DFT results

With DFT (r2SCAN), we obtain for a regular Zn atom (as a self-trapping site) near the interface of amorphous HfO2 on amorphous InGaZn4O7 (z = 6.8 Å into a-InGaZn4O7 (z = 0 at interface 1), bonding neighbors: 4 O) (remark: one site in one model; shallow levels aren't counted) an only stable charge state within the gap of amorphous InGaZn4O7 of 0.00 e.